Simulation summary

| Compound | Symmetry | Case | Method | Remark | Result |
|---|---|---|---|---|---|
| zincite (zinc monoxide) | - | complex of a Na-for-Zn substitution and an Al-for-Zn substitution, charge 0, atom: O with 1 Al at 1.75 Å, 2 Zn at 1.98 to 1.99 Å and 1 Na at 2.23 Å, 1.7 Å from the defect | HSE06 ΔSCF on r2SCAN geometries | such values missed their lab check | binding-energy shift of the O 1s photoemission peak from its position in the defect-free material 0.14 eV |
| β-Ga2O3 | C2/m | Sb on Ga's site, charge 0, on the Ga site with 6 O at 1.94 to 2.07 Å, atom: O with 2 Ga at 1.82 Å and 1 Sb at 2.15 Å, 2.1 Å from the defect | HSE06 ΔSCF on r2SCAN geometries | such values missed their lab check | O 1s core-level shift relative to the same site in the perfect crystal -0.59 eV; O 1s binding energy minus its site-averaged value in the defect-free lattice -0.46 eV |
| bare AlN(10-10) | - | O atom (in ClMoO2; bonded to Mo) of reacted MoO2Cl2 (split into ClMoO2 (on Al and N) and Cl (on Al)), coverage 1.08 per nm² | HSE06 ΔSCF on r2SCAN+rVV10 geometries | not checked against measurements; other products may be lower | O 1s core-level shift (CLS) from the line of O bound to Mo in gas-phase MoO₂Cl₂ -3.18 eV |
| single-layer MoS₂ with an amorphous HfO₂ overlayer | - | O atom (bonded to 1 H at 0.97 Å and 2 Hf at 2.10 to 2.17 Å; bonded to the added H; 1.1 Å into the amorphous HfO2 from the interface) at interstitial H (charge +1; 0.2 Å into the amorphous HfO2 from the interface) in a stack | HSE06 ΔSCF on HSE06+D3(BJ) geometries | atoms' shifts narrowly missed their lab check; one small model of the interface | O 1s BE shift (reference: mean peak position inside the amorphous HfO₂, defect absent) 1.63 eV |
| OH-terminated α-cristobalite SiO₂(101) bearing 4.9 single Si–OH groups per square nanometer | - | O atom (in Cl4HOSi2; bonded to H and Si; accepting an H bond from O, donating an H bond to O) of the adsorbed product of the step O-Si(SiCl3)Cl2* + H2O → O-Si(SiCl3)Cl(OH)* + HCl (earlier: Si2Cl6 binds at O-H and loses Cl as HCl; SiCl3 = trichlorosilyl), surface coverage 0.61 nm⁻² | PBEsol ΔSCF on r2SCAN+rVV10 geometries | not checked against measurements; the product may have lower forms | O 1s chemical shift referenced to the oxygen atom bonded to 2 H in the free H₂O molecule -1.45 eV |
| In₂O₃ in the amorphous state | - | O atom (neighbours In at 2.11 Å (which has 5 O), In at 2.13 Å (6 O), In at 2.16 Å (6 O), In at 2.44 Å (5 O)), defect-free quenched configuration #4 | LAK ΔSCF on r2SCAN geometries | not checked against measurements; a learned potential made the glass | O 1s chemical shift in binding energy, referenced to the average of all O sites in the defect-free film 0.02 eV |
| a-InGaZnO (In:Ga:Zn = 3:1:2) | - | O atom (neighbours Zn at 1.98 Å (which has 4 O), Zn at 1.99 Å (5 O), In at 2.12 Å (6 O), In at 2.26 Å (5 O)), defect-free quenched configuration #6 | r2SCAN ΔSCF | not checked against measurements; a learned potential made the glass | O 1s chemical shift in binding energy, referenced to the average of all O sites in the defect-free film 0.02 eV |
| HfO₂/SiO₂/Si(001) stack with La doping in the dielectric | - | O atom (bonded to 2 Si at 1.61 to 1.68 Å with an angle of 132°; 1.6 Å from the defect's centre; 0.1 Å into the Si from the Si/SiO2 interface at the channel's lower face) at a Si dangling bond (backed by two Si and one O) (charge +1; 0.9 Å into the Si from the Si/SiO2 interface at the channel's lower face) in a stack | HSE06 ΔSCF | atoms' shifts narrowly missed their lab check; one small model of the interface; includes this model's interface dipole | O 1s XPS chemical shift from the mean line inside the amorphous SiO₂ on the top face of the channel in the defect-free stack -0.46 eV |
| rhombohedral lanthanum aluminium oxide | R-3c | interstitial H atom, charge +1, atom: O with 1 H at 0.98 Å, 2 Al at 1.97 to 2.07 Å and 4 La at 2.56 to 3.01 Å, 1.0 Å from the defect | HSE06 ΔSCF on r2SCAN geometries | such values missed their lab check | binding-energy shift of the O 1s photoemission peak from its position in the defect-free material 2.48 eV |
| a-InGaZnO (In:Ga:Zn = 1:3:6) | - | O atom (neighbours Ga at 1.81 Å (which has 4 O), Zn at 2.03 Å (5 O), Zn at 2.03 Å (5 O), In at 2.49 Å (6 O)), defect-free quenched configuration #4 | r2SCAN ΔSCF | not checked against measurements; a learned potential made the glass | O 1s chemical shift in binding energy, referenced to the average of all O sites in the defect-free film -0.24 eV |
| a-HfO₂ on a-Al₂O₃ | - | O atom (bonded to 1 Al at 1.75 Å and 2 Hf at 2.08 to 2.13 Å; 2.1 Å from the defect's centre; 0.6 Å into the amorphous Al2O3 from the interface) at an O vacancy (charge +2; 1.9 Å into the amorphous Al2O3 from the interface) in a stack | r2SCAN ΔSCF on HSE06 geometries | atoms' shifts narrowly missed their lab check; one small model of the interface; includes a wider rearrangement of the stack | ΔE_B(O 1s) relative to the same atom in the defect-free system 0.31 eV |
| a-La₂O₃ on a-HfO₂ | - | O atom (bonded to 3 Hf at 2.05 to 2.10 Å; 1.5 Å into the amorphous HfO2 from the interface) in a stack | r2SCAN ΔSCF on HSE06 geometries | atoms' shifts narrowly missed their lab check; one small model of the interface; includes this model's interface dipole | O 1s XPS peak shift towards higher binding energy from the average position inside the amorphous La₂O₃ 1.23 eV |
| amorphous Ga-Zn oxide (Ga:Zn = 5:1) | - | O atom (neighbours Ga at 1.86 Å (which has 4 O), Ga at 1.90 Å (5 O), Ga at 1.90 Å (5 O); 2.41 Å from the defect) at interstitial H (charge -1; as H on metal; nearest metals Ga at 1.5 Å, Ga at 1.8 Å, Ga at 3.0 Å, Ga at 3.1 Å and Ga at 3.2 Å) | HSE06 ΔSCF on r2SCAN geometries | not checked against measurements; a learned potential made the glass; usually not the lowest form at this charge; without the cell's charged background, about 0.2 eV higher per unit of positive charge | O 1s chemical shift in binding energy, referenced to the average of all O sites in the defect-free film -0.60 eV |
| amorphous SiO₂ with an orthorhombic Hf₀.₅Zr₀.₅O₂(100) overlayer | - | O atom (bonded to 2 Hf at 2.10 to 2.33 Å and 2 Zr at 2.11 to 2.23 Å; 2.1 Å from the defect's centre; 3.0 Å into the orthorhombic Hf0.5Zr0.5O2 from the interface) at interstitial H (charge -1; 3.4 Å into the orthorhombic Hf0.5Zr0.5O2 from the interface) in a stack | HSE06 ΔSCF | atoms' shifts narrowly missed their lab check; one small model of the interface; the alloy is an ordered stand-in | ΔE_B(O 1s) relative to the same atom in the defect-free system -0.25 eV |
| amorphous In-Zn-O with In:Zn = 1:2 | - | O atom (neighbours Zn at 1.92 Å (which has 4 O), In at 2.02 Å (4 O), In at 2.05 Å (5 O); 2.64 Å from the defect) at an O vacancy holding one H (charge +1; as H on metal; the missing O was bonded to 3 In and 1 Zn; nearest metals Zn at 2.1 Å, In at 2.1 Å, In at 2.6 Å, In at 3.1 Å and In at 3.2 Å) | r2SCAN ΔSCF | not checked against measurements; a learned potential made the glass; without the cell's charged background, about 0.2 eV higher per unit of positive charge | O 1s chemical shift in binding energy, referenced to the average of all O sites in the defect-free film -0.09 eV |
| amorphous Ga-Zn-O with Ga:Zn = 1:5 | - | O atom (neighbours Zn at 1.83 Å (which has 4 O), Zn at 1.90 Å (4 O), Zn at 1.90 Å (4 O); 3.15 Å from the defect) at an O vacancy (charge 0; the missing O was bonded to 4 Zn; nearest metals Zn at 1.4 Å, Zn at 1.9 Å, Zn at 1.9 Å, Ga at 3.3 Å and Zn at 3.5 Å) | LAK ΔSCF on r2SCAN geometries | not checked against measurements; a learned potential made the glass | O 1s chemical shift in binding energy, referenced to the average of all O sites in the defect-free film -0.84 eV |
| a-Al₂O₃ on a-SiO₂ | - | O atom (bonded to 3 Al at 1.78 to 1.89 Å; 5.5 Å into the amorphous Al2O3 from the interface) in a stack | PBEsol ΔSCF on HSE06 geometries | atoms' shifts narrowly missed their lab check; one small model of the interface | O 1s XPS peak shift towards higher binding energy from the average position inside the amorphous Al₂O₃ 0.46 eV; O 1s BE shift due to initial-state effects, relative to the average BE inside the a-Al₂O₃ layer 0.57 eV; final-state term of ΔE_B(O 1s) relative to the mean line inside the a-Al₂O₃ -0.11 eV |
| a-ZrO₂ between two TiN(001) contacts (5.2 extra O/nm²) | - | added O atom (bonded to 2 Ti at 1.86 to 2.08 Å and 1 Zr at 1.99 Å; 1.7 Å into the amorphous ZrO2 from the electrode's outer plane) at interstitial O (1.7 Å into the amorphous ZrO2 from the electrode's outer plane) in a stack | LAK ΔSCF on r2SCAN geometries | atoms' shifts narrowly missed their lab check; one small model of the interface; includes a wider rearrangement of the stack; atoms move off their sites; the shift's zero is unsure by a few tenths of an eV | O 1s BE shift (reference: mean peak position in defect-free amorphous ZrO₂, 3–5.5 Å from the metal) -0.40 eV |
| SiO2 on Si0.75Ge0.25(001) strained to Si | - | O atom (bonded to 2 Si at 1.62 to 1.64 Å with an angle of 132°; 3.1 Å from the defect's centre; 2.9 Å into the amorphous SiO2 from the interface) at an O vacancy (charge 0; 0.2 Å into the Si0.75Ge0.25 from the interface) in a stack | r2SCAN ΔSCF on HSE06 geometries | atoms' shifts narrowly missed their lab check; one small model of the interface; the alloy is an ordered stand-in | O 1s BE shift (reference: mean peak position inside the amorphous SiO₂, defect absent) -0.17 eV |
| amorphous In-Ga-Zn oxide (In:Ga:Zn = 4:2:3) | - | O atom (neighbours Ga at 1.89 Å (which has 4 O), Ga at 2.11 Å (5 O), In at 2.16 Å (5 O), Zn at 2.17 Å (4 O); 1.68 Å from the defect) at an O vacancy (charge +2; the missing O was bonded to 1 In, 1 Ga and 1 Zn; nearest metals Zn at 2.0 Å, Ga at 2.5 Å, In at 2.5 Å, Zn at 3.2 Å and Ga at 3.6 Å) | r2SCAN ΔSCF | not checked against measurements; a learned potential made the glass; without the cell's charged background, about 0.2 eV higher per unit of positive charge | O 1s chemical shift in binding energy, referenced to the average of all O sites in the defect-free film 1.32 eV |
| amorphous InGaZnO₄ generated with a cooling rate of 270 K/ps | - | O atom (of a hydroxyl; neighbours Ga at 1.92 Å (which has 4 O), Zn at 2.17 Å (4 O), In at 2.19 Å (6 O); H at 0.989 Å; 0.99 Å from the defect) at interstitial H (charge +1; as a hydroxyl; nearest metals Ga at 2.4 Å, Zn at 2.6 Å, Ga at 2.6 Å, In at 2.7 Å and In at 2.7 Å) | HSE06 ΔSCF on r2SCAN geometries | a learned potential made the glass; without the cell's charged background, about 0.2 eV higher per unit of positive charge | O 1s chemical shift in binding energy, referenced to the average of all O sites in the defect-free film 1.79 eV |
| rutile tin(IV) oxide | P4₂/mnm | Cd-for-Sn substitution, charge -2, atom: O with 2 Sn at 1.97 to 1.99 Å and 1 Cd at 2.24 Å, 2.2 Å from the defect | HSE06 ΔSCF on r2SCAN geometries | such values missed their lab check | binding-energy shift of the O 1s photoemission peak from its position in the defect-free material -1.59 eV |
| amorphous HfO2 on amorphous InGaZnO4 | - | O atom (bonded to 2 Zn at 1.85 to 1.89 Å and 1 In at 2.01 Å; 2.8 Å from the defect's centre; 0.2 Å into the amorphous InGaZnO4 from the interface) at an O vacancy with added F (charge +1; 2.6 Å into the amorphous InGaZnO4 from the interface) in a stack | PBEsol ΔSCF on HSE06 geometries | atoms' shifts narrowly missed their lab check; one small model of the interface; includes a wider rearrangement of the stack | ΔE_B(O 1s) relative to the same atom in the defect-free system 0.48 eV; initial-state contribution to the O 1s core-level shift relative to the same atom without the defect 0.42 eV; O 1s ΔBE, final-state part (with defect minus without, same atom) 0.06 eV |
| amorphous SiO2 on rutile SnO2(101) | - | O atom (bonded to 1 Si at 1.62 Å and 2 Sn at 2.10 to 2.19 Å; at the interface) in a stack | PBEsol ΔSCF on HSE06 geometries | atoms' shifts narrowly missed their lab check; one small model of the interface | core-level O 1s binding-energy shift (relative to the mean line inside the rutile SnO2) 0.74 eV; initial-state part of the O 1s shift (relative to the mean line inside the rutile SnO2) 0.08 eV; final-state (screening) part of the O 1s shift (relative to the mean line inside the rutile SnO2) 0.66 eV |